Formula; Symmetry; Case; Theory; Energy relative to the unstrained cell [meV/atom]; Mean in-plane stress, positive in tension [GPa]
Y6ScInN8; P2/m; -1% biaxial strain in the (100) plane; PBEsol; 3.315; -3.822
UCo2Si2; Fmmm; +3% biaxial strain in the (001) plane, other dimensions held; MACE-MPA-0 (machine-learned potential); 23.40; 8.129